First-principles data

r2SCAN run on Tm3AlO6 (space group P21/c) finished: density = 9.08 g/cm³, energy above competing phases = 98 meV/atom
r2SCAN run on Nb11VB23H (space group P1, no. 1) finished: density = 6.70 g/cm³, states at Fermi level = 0.295 per eV per atom
r2SCAN+rVV10 run on GaOF (space group P-3) finished: density = 5.37 g/cm³, energy above competing phases = 56 meV/atom, cohesive energy = 4.66 eV/atom
r2SCAN run on WO3 (space group P-42_1m, no. 113) finished: density = 6.73 g/cm³, energy above competing phases = 10 meV/atom, cohesive energy = 6.43 eV/atom [experiment: WO3 (P21/c): cohesive energy = 2439.8 kJ/mol (atomisation enthalpy at 298 K); WO3 (α): density = 7.29 g/cm³ (theoretical (X-ray) density)]
r2SCAN run on MgTi3O7 (space group P-1, no. 2) finished: density = 4.05 g/cm³, energy above competing phases = 27 meV/atom, cohesive energy = 6.49 eV/atom
PBEsol run on PbHg2Sc3Hf3N5 (space group P3m1, no. 156) finished: density = 10.81 g/cm³, energy above competing phases = 53 meV/atom
r2SCANh run on Sc15Hf6Hg4Cd2B36 (space group C2/m, no. 12) finished: density = 7.16 g/cm³, energy above competing phases = 31 meV/atom
r2SCAN+rVV10 run on Na3Pr2YO6 (space group C2/m, no. 12) finished: density = 5.00 g/cm³, energy above competing phases = 41 meV/atom